At the hybrid DFT (HSE06) level, an O vacancy near the interface of SiO2 on Si(001) under 1.5% biaxial compression (0.3 Å into the Si from interface 1, at a site bonded to 2 Si) (remark: one site in one model) shows a net spin moment (charge state 0) of 0.00 μB and a shortest distance across the vacancy, Si-Si (charge state 0) of 2.54 Å.

At the hybrid DFT (HSE06) level, C on S's site in free-standing monolayer 2H-WS2 (remark: such sites, shapes and spins missed their lab check) shows a net spin moment (charge 0) of 0.0 μB, a distance from the C atom to its nearest neighbour, W (charge 0) of 2.02 Å, a Bader charge of the C atom (charge 0) of -1.02 e, a net spin moment (charge -1) of 1 μB, a distance from the C atom to its nearest neighbour, W (charge -1) of 2.05 Å and a Bader charge of the C atom (charge -1) of -1.07 e.

According to hybrid DFT (HSE06), H interstitial near the Si4O5N2–Si(001) interface (bonded to 1 Si (charge +1) or 1 Si (charge -1), 1.3 Å into Si from interface 1) (remark: one site in one model; its depth differs with its charge) has a net spin moment (charge state +1) of 0.00 μB, a length of the H atom's shortest bond, to Si (charge state +1) of 1.478 Å and an intrinsic atomic orbital (IAO) charge of the H atom (charge state +1) of -0.12 e.

At the hybrid DFT (HSE06) level, O vacancy in the vicinity of the a-InGaZnO4/a-Al2O3 interface (mixed Al/Ga/In coordination (1/1/1), 0.7 Å inside a-InGaZnO4 from interface 2) (remark: one site in one model) shows a net spin moment (charge state +2) of 0.00 μB and a shortest distance across the vacancy, Ga-In (charge state +2) of 3.46 Å.

According to hybrid DFT (HSE06), interstitial H near the interface of Al2O3 on As-terminated In0.5Ga0.5As(001) (d = 1.2 Å into In0.5Ga0.5As from interface #2, lower As-term. In0.5Ga0.5As(001) face/Al2O3, CN = 1 (As) for q = +1, CN = 1 (As) for q = -1) (remark: one site in one model) has a net spin moment (charge state -1) of 0.00 μB, a length of the H atom's shortest bond, to As (charge state -1) of 1.528 Å and an intrinsic atomic orbital (IAO) charge of the H atom (charge state -1) of 0.01 e.

At the hybrid DFT (HSE06) level, H interstitial near the amorphous HfO2/amorphous SiO2 interface (0.4 Å from interface 2 in a-SiO2, bonded to 1 O for q = +1 and to 1 Si for q = -1) (remark: one site in one model; its depth differs with its charge) shows a net spin moment (charge state -1) of 0.00 μB, a length of the H atom's shortest bond, to Si (charge state -1) of 1.451 Å and an intrinsic atomic orbital (IAO) charge of the H atom (charge state -1) of -0.18 e.

According to hybrid DFT (HSE06), O vacancy in the vicinity of the a-InGa3Zn2O8/a-Al2O3 interface (interface 2, depth 4.0 Å into a-Al2O3, 3 aluminum neighbors) (remark: one site in one model; the defect moves or rebonds away from this site) has a net spin moment (charge state +2) of 0.00 μB and a shortest distance across the vacancy, Al-Al (charge state +2) of 3.03 Å.

According to hybrid DFT (HSE06), V_N near the Si3N4/Si(001) interface (interface 2, depth 0.2 Å into a-Si3N4, 3 silicon neighbors) (remark: one site in one model) has a net spin moment (charge state +3) of 0.00 μB and a shortest distance across the vacancy, Si-Si (charge state +3) of 3.88 Å.

According to hybrid DFT (HSE06), Si interstitial inside the layer of free-standing monolayer 2H-MoSe2 (remark: the same atoms are lower as another defect; such sites, shapes and spins missed their lab check) has a net spin moment (charge +1) of 1 μB, a distance from the Si atom to its nearest neighbour, Se (charge +1) of 2.29 Å, a Bader charge of the Si atom (charge +1) of 1.09 e, a net spin moment (charge 0) of 0.0 μB, a distance from the Si atom to its nearest neighbour, Mo (charge 0) of 2.27 Å and a Bader charge of the Si atom (charge 0) of 1.72 e.

According to hybrid DFT (HSE06), O vacancy in the vicinity of the a-Al2O3/a-HfO2 interface (0.3 Å from interface 2 in a-Al2O3, coordinated by 1 Al and 2 Hf) (remark: one site in one model) has a net spin moment (charge state 0) of 0.00 μB and a shortest distance across the vacancy, Al-Hf (charge state 0) of 3.06 Å.

At the hybrid DFT (HSE06) level, Sn-doped puckered SnSe monolayer, Sn on the Se sublattice, free-standing (remark: such sites, shapes and spins missed their lab check) shows a net spin moment (charge +2) of 0.0 μB, a net spin moment (charge +1) of 1 μB, a net spin moment (charge 0) of 0.0 μB, a net spin moment (charge -1) of 1 μB and a net spin moment (charge -2) of 0.0 μB.

At the hybrid DFT (HSE06) level, nitrogen vacancy near the Al2O3/GaN(0001) interface (1.5 Å inside GaN from its Ga-polar (0001) interface with Al2O3 (interface 1), bonded to 4 Ga) (remark: one site in one model) shows a net spin moment (charge state -3) of 0.00 μB and a shortest distance across the vacancy, Ga-Ga (charge state -3) of 2.43 Å.